DFT results

crystal & symmetry & case & theory & remark & electron effective mass [electron masses] \\
\hline
delafossite ScCuO$_{2}$ & R-3m & biaxial ε$_{∥}$ = +3%, (11-20) plane & PBEsol & doubtful & 0.71 \\
orthorhombic NaLi$_{2}$Ba$_{3}$SbBi$_{2}$ & Ima2 & - & vdW-DF & - & 0.27 \\
trigonal Lu$_{2}$Ge$_{2}$O$_{5}$ & P-3m1 & - & r2SCAN+rVV10 & - & 0.38 \\
tetragonal GeS$_{2}$ & I-42d & +2% biaxial (100) strain at constant perpendicular cell length & PBEsol+D3(BJ) & - & 0.65 \\